DFT results

Crystal & Space group & Case & Theory & Computed bandgap energy [eV] \\
\hline
Ba2HfNbO6 & Fm-3m & - & rMS-RPBEl & 0.00 \\
Cd$_{2}$HgO$_{3}$ & No. 44 & - & HSE06 & 0.33 \\
BiScTe$_{3}$ & No. 160 & - & HSE06+D3 & 0.74 \\
BaPdNiGa(11$\bar{2}$0) slab & No. 160 & film 8.6 angstroms in thickness & LDA & 0.00 \\
Ca$_{8}$Mg$_{2}$In(100) slab & No. 44 & film 8.2 angstroms in thickness & HSE06 & 0.00 \\
TiCoAl(10$\bar{1}$0) slab & No. 194 & film 7.2 angstroms in thickness & HSE06 & 0.00 \\
Co$_{3}$CuAl$_{3}$ & No. 8 & - & PBEsol+DMFT & 0.00 \\
Ti$_{6}$TaIn$_{5}$(010) slab & No. 65 & film 13.1 angstroms in thickness & HSE06 & 0.00 \\
MgScPt(001) slab & No. 62 & film 16.5 angstroms in thickness & v2-sregTM & 0.00 \\
TiTaMn & - & (110) film, ≈11 Å thick, Mn → Hf substitution at the outermost Mn sites & r2SCAN & 0.00 \\
CdSnGe2O6 & C2/c & (001) surface, 7.9 Å film & HSE06 & 2.41 \\
Zr$_{3}$Sn & - & (001) film, ≈10 Å thick, Sn → Ge substitution at the outermost Sn sites & HSE06 & 0.00 \\